Relaxed structures from a DFT study of interstitial Ag at the 90° Shockley partial in Si (Fd-3m)

They can include metastable forms and reference structures, such as a clean host or a free molecule. Learned potentials proposed many of the starting structures, and made any amorphous part.

The defect in the dipole's cell (AgSi576, charge -1), relaxed in r2SCAN:
577
Lattice="18.8602 -18.9094 0.0129 21.0645 18.9094 -0.0214 0 0 15.3992" pbc="T T T"
Si 19.644 -16.161 0.02
Si 21.83 -15.356 0.019
Si 15.071 -13.01 0.018
Si 21.735 -13 0.014
Si 17.29 -12.214 0.018
Si 23.919 -12.17 0.012
Si 17.258 -9.848 0.013
Si 23.892 -9.83 0.008
Si 19.482 -9.062 0.011
Si 19.513 -6.701 0.01
Si 26.114 -6.713 -0.001
Si 28.324 -5.951 0.021
Si 8.258 -5.885 0.007
Si 15.067 -5.904 0.005
Si 21.739 -5.91 0.007
Si 21.842 -3.55 0.007
Si 28.356 -3.614 0.024
Si 34.779 -3.588 0.017
Si 15.165 -3.537 0.004
Si 3.693 -2.764 0.015
Si 17.437 -2.762 0.004
Si 24.075 -2.761 -0.002
Si 17.732 -0.411 0.012
Si 36.701 -0.414 0.008
Si 1.153 0.396 -0.001
Si 20.252 2.744 0.004
Si 34.012 2.732 0.006
Si 7.343 2.787 0
Si 13.744 2.894 0.018
Si 29.308 3.425 0.044
Si 22.502 3.536 0.003
Si 36.235 3.534 0.013
Si 15.951 3.606 0.007
Si 29.349 5.825 0.014
Si 16.012 5.942 0.009
Si 22.612 5.894 0.002
Si 18.221 6.714 0.002
Si 24.857 6.67 0.004
Si 24.89 9.037 0.001
Si 11.642 9.065 -0.009
Si 18.243 9.061 0.005
Si 13.845 9.835 0.026
Si 20.458 9.833 -0.008
Si 27.125 9.823 0.012
Si 20.43 12.183 -0.014
Si 27.103 12.199 0
Si 16.006 12.976 0.004
Si 22.637 12.984 -0.008
Si 22.551 15.342 -0.011
Si 18.096 16.131 0.006
Si 30.561 -2.882 0.142
Si 3.399 -0.401 0.062
Si 7.638 0.424 0.066
Si 13.819 12.17 0.061
Si 13.348 0.611 0.263
Si 31.05 -0.636 0.583
Si 11.137 0.615 1.258
Si 33.189 -0.522 1.657
Si 11.72 -3.43 1.805
Si 10.578 2.866 1.761
Si 18.515 -15.366 1.949
Si 18.416 -13.009 1.941
Si 25.025 -12.964 1.922
Si 13.894 -12.27 1.941
Si 20.622 -12.212 1.938
Si 13.893 -9.876 1.932
Si 20.59 -9.856 1.933
Si 27.186 -9.821 1.907
Si 16.129 -9.073 1.94
Si 22.797 -9.053 1.934
Si 29.403 -9.092 1.927
Si 9.423 -9.039 1.938
Si 29.398 -6.771 1.934
Si 16.163 -6.696 1.941
Si 22.824 -6.704 1.932
Si 9.431 -6.637 1.928
Si 18.408 -5.916 1.937
Si 25.037 -5.922 1.924
Si 11.685 -5.83 1.868
Si 18.512 -3.551 1.94
Si 25.123 -3.572 1.926
Si 4.84 -3.54 1.948
Si 20.761 -2.759 1.929
Si 27.335 -2.801 1.949
Si 14.055 -2.706 1.907
Si 21.035 -0.406 1.912
Si 27.58 -0.449 1.867
Si 23.304 0.381 1.862
Si 37.821 0.371 1.9
Si 23.611 2.731 1.916
Si 4.08 2.754 1.934
Si 16.963 2.754 1.936
Si 19.188 3.545 1.932
Si 25.904 3.479 1.911
Si 32.675 3.481 1.863
Si 6.23 3.603 1.905
Si 12.711 3.73 1.922
Si 19.292 5.902 1.928
Si 25.982 5.857 1.918
Si 32.695 5.863 1.882
Si 12.734 6.037 1.931
Si 14.947 6.743 1.934
Si 21.519 6.69 1.927
Si 8.342 6.766 1.862
Si 21.555 9.048 1.925
Si 28.261 9.023 1.936
Si 14.951 9.071 1.945
Si 23.78 9.838 1.925
Si 17.148 9.857 1.929
Si 17.114 12.203 1.929
Si 23.758 12.203 1.923
Si 19.324 12.956 1.908
Si 25.981 13.003 1.926
Si 19.246 15.293 1.895
Si 21.42 16.132 1.909
Si 21.168 18.497 1.877
Si 16.322 -16.195 1.955
Si 31.587 -5.99 2.023
Si 33.719 -2.8 1.959
Si 7.062 -2.709 1.955
Si 14.528 -0.377 2.008
Si 4.498 0.409 2
Si 16.743 0.398 1.96
Si 30.375 2.631 2.019
Si 28.244 6.622 1.957
Si 31.565 -3.661 2.091
Si 6.807 -0.341 2.105
Si 29.772 0.323 2.304
Si 11.236 -0.346 3.463
Si 32.515 0.724 3.614
Si 9.47 3.683 3.696
Si 26.085 -9.073 3.838
Si 12.771 -9.041 3.845
Si 26.087 -6.746 3.849
Si 12.789 -6.641 3.824
Si 24.062 -2.769 3.847
Si 10.66 -2.653 3.753
Si 37.013 -0.565 3.849
Si 24.28 -0.413 3.822
Si 1.123 0.388 3.848
Si 26.495 0.352 3.768
Si 13.684 2.781 3.827
Si 33.762 2.798 3.815
Si 36.135 3.404 3.837
Si 22.517 3.532 3.843
Si 22.624 5.896 3.846
Si 9.451 6.008 3.764
Si 31.593 6.645 3.846
Si 24.872 6.674 3.841
Si 18.233 9.043 3.85
Si 24.908 9.051 3.844
Si 20.419 12.181 3.849
Si 27.145 12.246 3.846
Si 22.625 12.977 3.847
Si 22.53 15.333 3.844
Si 19.651 -16.163 3.87
Si 21.833 -15.353 3.87
Si 15.035 -13.097 3.859
Si 21.733 -13.002 3.862
Si 17.259 -12.257 3.861
Si 23.924 -12.201 3.857
Si 10.536 -9.867 3.86
Si 17.247 -9.883 3.858
Si 23.886 -9.858 3.854
Si 19.473 -9.082 3.857
Si 19.51 -6.718 3.856
Si 28.3 -6.037 3.853
Si 15.05 -5.878 3.863
Si 21.733 -5.918 3.855
Si 8.32 -5.806 3.863
Si 28.316 -3.729 3.862
Si 21.838 -3.561 3.851
Si 34.845 -3.559 3.872
Si 15.124 -3.5 3.869
Si 8.312 -3.392 3.854
Si 3.664 -2.772 3.866
Si 17.416 -2.749 3.865
Si 3.353 -0.409 3.87
Si 17.716 -0.398 3.921
Si 13.431 0.422 3.9
Si 19.986 0.392 3.871
Ag 34.928 0.5 3.87
Si 20.265 2.744 3.853
Si 26.976 2.683 3.869
Si 7.298 2.889 3.857
Si 15.899 3.554 3.856
Si 29.348 5.806 3.909
Si 15.99 5.907 3.858
Si 18.204 6.692 3.852
Si 11.642 6.776 3.851
Si 11.639 9.097 3.858
Si 13.856 9.829 3.876
Si 20.447 9.829 3.851
Si 27.147 9.854 3.853
Si 13.845 12.155 3.907
Si 16.019 12.995 3.857
Si 18.206 16.037 3.852
Si 30.442 -2.849 4.024
Si 29.312 3.402 3.968
Si 7.714 0.6 4.122
Si 29.868 -0.596 4.533
Si 9.914 0.607 5.126
Si 27.661 -0.629 5.529
Si 10.448 2.851 5.628
Si 11.709 -3.441 5.738
Si 33.331 -0.416 5.666
Si 8.356 6.747 5.714
Si 16.31 -16.203 5.777
Si 18.507 -15.375 5.792
Si 18.41 -13.017 5.787
Si 25.023 -12.949 5.795
Si 13.932 -12.229 5.776
Si 20.616 -12.22 5.787
Si 20.581 -9.865 5.785
Si 13.911 -9.85 5.765
Si 27.193 -9.83 5.759
Si 16.144 -9.062 5.778
Si 22.788 -9.07 5.778
Si 29.397 -9.063 5.792
Si 9.421 -9.046 5.788
Si 16.176 -6.693 5.776
Si 22.807 -6.725 5.78
Si 29.394 -6.74 5.798
Si 9.429 -6.647 5.785
Si 25.016 -5.954 5.774
Si 31.596 -5.988 5.837
Si 18.418 -5.916 5.779
Si 11.678 -5.839 5.762
Si 4.824 -3.557 5.783
Si 18.525 -3.556 5.778
Si 25.073 -3.621 5.778
Si 27.278 -2.907 5.769
Si 20.773 -2.759 5.778
Si 33.697 -2.764 5.763
Si 7.032 -2.712 5.771
Si 14.015 -2.7 5.817
Si 21.053 -0.408 5.789
Si 4.331 0.402 5.827
Si 16.584 0.404 5.844
Si 23.289 0.394 5.77
Si 37.871 0.371 5.78
Si 16.95 2.747 5.783
Si 23.592 2.744 5.778
Si 4.082 2.766 5.784
Si 19.184 3.538 5.775
Si 25.866 3.515 5.774
Si 6.237 3.625 5.801
Si 12.659 3.585 5.754
Si 32.791 3.573 5.819
Si 12.703 5.93 5.761
Si 19.29 5.898 5.776
Si 25.966 5.883 5.776
Si 32.753 5.924 5.791
Si 14.914 6.7 5.783
Si 21.521 6.68 5.772
Si 28.222 6.655 5.804
Si 14.935 9.041 5.797
Si 21.554 9.039 5.775
Si 28.253 9.042 5.784
Si 17.14 9.828 5.774
Si 23.78 9.825 5.772
Si 17.118 12.173 5.767
Si 23.753 12.19 5.77
Si 19.325 12.949 5.792
Si 25.973 12.988 5.771
Si 19.257 15.289 5.799
Si 21.432 16.133 5.783
Si 21.229 18.505 5.815
Si 31.576 -3.663 5.886
Si 6.538 -0.377 5.882
Si 14.263 -0.338 5.946
Si 30.602 2.671 5.892
Si 31.169 0.364 6.229
Si 9.82 -0.376 7.31
Si 26.751 0.323 7.537
Si 34.497 0.375 7.535
Si 10.41 -2.686 7.596
Si 24.434 -0.418 7.64
Si 36.723 -0.419 7.646
Si 9.466 3.674 7.588
Si 9.442 5.997 7.641
Si 19.651 -16.159 7.723
Si 21.835 -15.353 7.723
Si 15.068 -13.017 7.707
Si 21.739 -12.997 7.713
Si 17.288 -12.217 7.712
Si 23.922 -12.166 7.711
Si 10.536 -9.853 7.722
Si 17.257 -9.851 7.71
Si 23.896 -9.825 7.707
Si 12.781 -9.065 7.693
Si 19.481 -9.063 7.709
Si 26.103 -9.041 7.684
Si 12.812 -6.678 7.672
Si 19.513 -6.702 7.71
Si 26.124 -6.702 7.698
Si 8.257 -5.885 7.71
Si 15.066 -5.905 7.703
Si 21.739 -5.91 7.706
Si 28.336 -5.932 7.72
Si 21.842 -3.551 7.708
Si 28.381 -3.588 7.725
Si 34.796 -3.613 7.675
Si 8.187 -3.512 7.699
Si 15.165 -3.538 7.702
Si 3.695 -2.765 7.729
Si 17.436 -2.763 7.702
Si 24.075 -2.761 7.699
Si 17.733 -0.412 7.711
Si 19.969 0.394 7.693
Si 20.252 2.745 7.704
Si 27.004 2.684 7.668
Si 34.009 2.709 7.692
Si 7.343 2.787 7.701
Si 13.743 2.893 7.715
Si 29.306 3.426 7.747
Si 22.503 3.536 7.703
Si 36.23 3.526 7.691
Si 15.951 3.606 7.705
Si 29.347 5.825 7.722
Si 16.012 5.941 7.707
Si 22.612 5.894 7.703
Si 11.645 6.741 7.681
Si 18.221 6.714 7.701
Si 24.857 6.669 7.704
Si 31.586 6.665 7.71
Si 24.89 9.036 7.703
Si 11.642 9.064 7.688
Si 18.243 9.062 7.703
Si 13.846 9.832 7.722
Si 20.459 9.83 7.707
Si 27.125 9.822 7.712
Si 20.433 12.178 7.713
Si 27.102 12.198 7.701
Si 16.014 12.958 7.683
Si 22.638 12.982 7.702
Si 22.553 15.339 7.704
Si 18.105 16.126 7.684
Si 3.409 -0.402 7.812
Si 1.171 0.399 7.783
Si 7.637 0.425 7.772
Si 13.822 12.167 7.751
Si 30.594 -2.845 7.852
Si 13.348 0.611 7.962
Si 31.104 -0.603 8.401
Si 11.137 0.615 8.956
Si 33.339 -0.585 9.337
Si 11.721 -3.43 9.504
Si 10.579 2.866 9.46
Si 16.32 -16.161 9.638
Si 18.523 -15.358 9.643
Si 18.419 -13.001 9.637
Si 25.025 -12.963 9.622
Si 13.893 -12.271 9.632
Si 20.626 -12.208 9.635
Si 13.888 -9.877 9.626
Si 20.593 -9.851 9.631
Si 27.186 -9.821 9.605
Si 16.128 -9.074 9.637
Si 29.403 -9.094 9.624
Si 9.422 -9.034 9.645
Si 22.8 -9.05 9.633
Si 29.399 -6.775 9.63
Si 16.161 -6.697 9.639
Si 22.828 -6.699 9.63
Si 9.432 -6.634 9.631
Si 18.407 -5.916 9.636
Si 25.043 -5.916 9.623
Si 11.686 -5.831 9.567
Si 18.51 -3.551 9.639
Si 25.132 -3.565 9.625
Si 33.743 -2.877 9.625
Si 20.759 -2.759 9.628
Si 14.056 -2.706 9.606
Si 21.033 -0.406 9.612
Si 27.591 -0.435 9.579
Si 23.303 0.381 9.563
Si 37.7 0.386 9.61
Si 23.608 2.73 9.618
Si 4.085 2.755 9.638
Si 16.962 2.754 9.635
Si 32.725 3.376 9.617
Si 19.186 3.547 9.631
Si 25.899 3.481 9.616
Si 6.234 3.605 9.608
Si 12.712 3.729 9.62
Si 32.711 5.795 9.613
Si 19.29 5.903 9.629
Si 25.98 5.859 9.62
Si 12.734 6.037 9.629
Si 14.948 6.742 9.632
Si 21.518 6.687 9.63
Si 8.342 6.766 9.562
Si 21.555 9.044 9.633
Si 28.261 9.026 9.637
Si 14.95 9.07 9.642
Si 23.779 9.837 9.627
Si 17.147 9.857 9.628
Si 17.109 12.202 9.625
Si 23.758 12.201 9.629
Si 19.307 12.985 9.624
Si 25.981 13.001 9.629
Si 19.207 15.336 9.616
Si 21.398 16.135 9.616
Si 21.085 18.494 9.624
Si 31.592 -6.005 9.718
Si 4.842 -3.542 9.656
Si 27.349 -2.792 9.652
Si 7.064 -2.708 9.659
Si 14.529 -0.377 9.706
Si 4.518 0.413 9.724
Si 16.744 0.399 9.658
Si 30.368 2.639 9.726
Si 28.24 6.627 9.658
Si 31.571 -3.68 9.783
Si 6.821 -0.34 9.818
Si 29.778 0.335 10.042
Si 11.242 -0.346 11.161
Si 34.252 0.336 11.371
Si 9.474 3.684 11.397
Si 26.085 -9.075 11.538
Si 12.773 -9.042 11.544
Si 26.088 -6.748 11.548
Si 12.79 -6.642 11.523
Si 21.839 -3.557 11.549
Si 24.064 -2.767 11.544
Si 10.663 -2.653 11.453
Si 24.28 -0.412 11.523
Si 36.57 -0.417 11.496
Si 26.498 0.36 11.475
Si 33.979 2.702 11.519
Si 13.685 2.782 11.527
Si 22.512 3.53 11.543
Si 36.208 3.52 11.534
Si 22.623 5.891 11.546
Si 9.451 6.008 11.463
Si 31.601 6.632 11.546
Si 24.868 6.675 11.541
Si 24.907 9.05 11.544
Si 27.148 12.246 11.546
Si 22.618 12.98 11.548
Si 22.516 15.337 11.545
Si 18.105 16.143 11.543
Si 19.647 -16.158 11.569
Si 21.833 -15.351 11.57
Si 15.06 -13.023 11.556
Si 21.731 -13.001 11.561
Si 17.284 -12.225 11.56
Si 23.923 -12.201 11.556
Si 10.541 -9.873 11.558
Si 17.258 -9.86 11.557
Si 23.886 -9.858 11.554
Si 19.482 -9.07 11.556
Si 19.515 -6.71 11.555
Si 28.303 -6.044 11.551
Si 15.051 -5.878 11.562
Si 21.738 -5.913 11.553
Si 8.321 -5.801 11.561
Si 28.322 -3.737 11.559
Si 34.805 -3.595 11.583
Si 15.124 -3.5 11.568
Si 8.316 -3.391 11.553
Si 3.656 -2.773 11.566
Si 17.415 -2.749 11.565
Si 3.337 -0.412 11.571
Si 17.714 -0.398 11.62
Si 1.095 0.391 11.552
Si 13.435 0.422 11.599
Si 19.982 0.392 11.57
Si 20.261 2.744 11.553
Si 26.975 2.689 11.574
Si 7.303 2.89 11.558
Si 15.9 3.555 11.556
Si 29.347 5.819 11.611
Si 15.989 5.909 11.558
Si 18.202 6.695 11.553
Si 11.643 6.774 11.551
Si 18.229 9.049 11.553
Si 11.637 9.093 11.557
Si 13.855 9.819 11.576
Si 20.441 9.835 11.552
Si 27.146 9.855 11.553
Si 13.838 12.141 11.607
Si 20.408 12.192 11.551
Si 16.013 12.97 11.563
Si 30.455 -2.869 11.718
Si 29.313 3.421 11.674
Si 7.737 0.604 11.822
Si 29.875 -0.621 12.224
Si 9.929 0.61 12.828
Si 27.671 -0.625 13.227
Si 10.454 2.855 13.329
Si 11.712 -3.441 13.438
Si 33.407 -0.408 13.419
Si 37.68 0.38 13.437
Si 8.355 6.746 13.413
Si 16.297 -16.167 13.489
Si 18.507 -15.37 13.493
Si 18.408 -13.011 13.489
Si 25.022 -12.949 13.495
Si 13.937 -12.22 13.483
Si 20.617 -12.219 13.488
Si 20.582 -9.863 13.485
Si 13.911 -9.843 13.469
Si 27.192 -9.832 13.458
Si 16.146 -9.058 13.48
Si 22.789 -9.069 13.478
Si 29.397 -9.067 13.492
Si 9.42 -9.038 13.477
Si 16.176 -6.691 13.477
Si 22.809 -6.723 13.48
Si 29.393 -6.745 13.499
Si 9.43 -6.642 13.479
Si 25.018 -5.953 13.473
Si 31.598 -6 13.539
Si 18.419 -5.914 13.479
Si 11.681 -5.839 13.461
Si 4.826 -3.559 13.477
Si 18.525 -3.555 13.477
Si 25.074 -3.618 13.474
Si 27.282 -2.909 13.463
Si 20.773 -2.758 13.476
Si 33.693 -2.773 13.492
Si 7.034 -2.713 13.466
Si 14.016 -2.7 13.517
Si 21.049 -0.407 13.486
Si 4.349 0.405 13.505
Si 16.583 0.404 13.544
Si 23.284 0.395 13.468
Si 16.949 2.748 13.483
Si 23.587 2.743 13.476
Si 4.083 2.767 13.481
Si 19.182 3.538 13.475
Si 25.859 3.518 13.474
Si 32.847 3.511 13.475
Si 6.238 3.626 13.499
Si 12.664 3.588 13.455
Si 12.704 5.933 13.462
Si 19.289 5.898 13.475
Si 25.964 5.885 13.475
Si 32.774 5.884 13.467
Si 14.915 6.702 13.485
Si 21.519 6.678 13.47
Si 28.219 6.661 13.504
Si 14.934 9.042 13.5
Si 21.554 9.036 13.468
Si 28.252 9.046 13.483
Si 17.137 9.834 13.481
Si 23.779 9.825 13.47
Si 17.107 12.181 13.484
Si 23.753 12.19 13.465
Si 19.301 12.987 13.475
Si 25.974 12.987 13.467
Si 19.208 15.345 13.476
Si 21.401 16.14 13.473
Si 21.102 18.503 13.456
Si 31.571 -3.678 13.589
Si 6.55 -0.377 13.568
Si 14.263 -0.338 13.646
Si 30.618 2.684 13.584
Si 31.201 0.375 13.84
Si 9.823 -0.375 15.009
Si 26.744 0.323 15.233
Si 10.411 -2.685 15.295
Si 24.43 -0.417 15.334
Si 34.477 0.396 15.338
Si 9.466 3.675 15.287
Si 9.442 5.998 15.341
Si 10.534 -9.846 15.401
Si 12.782 -9.063 15.397
Si 26.098 -9.049 15.384
Si 12.813 -6.676 15.374
Si 8.187 -3.512 15.396
Si 19.968 0.394 15.393
Si 27.005 2.684 15.357
Si 11.645 6.742 15.382
Si 31.584 6.677 15.37
